First-principles data

Formula, System, Method, Remark, σ_DW [mJ/m²], "Barrier for the whole wall to move one step, with oxygen staying in its cation tetrahedron [mJ/m²]"
"(010)-oriented 180° domain boundary in polar orthorhombic ZrO₂, space group Pca2_1", "tetragonal pattern unchanged across the wall, polar layers lined up, nonpolar axes a and b strained by -3% and 0%, respectively", r2SCAN meta-GGA, not checked against measurements; the wall didn't survive in r2SCAN+rVV10, 252.4, 22.8